{"compound": "hydroxylated monoclinic HfO2(-111), with 2.3 terminal OH and 2.3 bridging OH per nm²", "system": "C atom (bonded to 3 H and C; one of 4 alike) of intact adsorbed SiH2(NEt2)2, coverage 0.57 per nm²", "method": "r2SCAN on r2SCAN+rVV10 geometries", "Bader charge of C (ground state) [e]": 0.01, "Bader charge of C (with the core hole, counting its charge) [e]": -1.10, "adsorbate's gain of Bader electrons with the core hole (which overstates the charge transfer)": 0.12, "range of the initial-state C 1s shifts over the like atoms (highest less lowest) [eV]": 0.36}
{"compound": "α-cristobalite SiO2(101) with 4.9 single silanols per nm²", "system": "loss peak (mostly the O-H stretch of weakly hydrogen-bonded OH bonded to Si) in the infrared difference spectrum (after less before, reacting groups only, field normal to the surface, 20 cm-1 line width) of the step O-MoCl4* + H2O → O-MoCl3(OH)* + HCl (earlier: MoCl5 binds at O-H and loses Cl as HCl), 1.6 nm² cell", "method": "r2SCAN+rVV10", "remark": "such values missed their lab check in r2SCAN+rVV10; the product may have lower forms", "harmonic wavenumber [cm-1]": 3696}